DFT results

| compound | space group | functional | calculated minimum direct energy gap [eV] |
|---|---|---|---|
| RbInP | C2/m | r²SCAN+rVV10+SOC | 1.382 |